Calculated properties

| Compound | Functional | Remark | d(ad–N), shortest, most stable site [Å] | Vertical distance above the outermost atom of the clean surface, at the minimum-energy site [Å] | Bader charge at the most stable site [e] | Magnitude of the Hirshfeld atomic spin population N↑ − N↓ of the adatom at the minimum-energy site [μB] |
|---|---|---|---|---|---|---|
| single Os adatom on clean AlN(10-10) | r²SCAN+rVV10 | functionals disagree on its spin | 2.08 | 1.40 | -0.44 | 0.00 |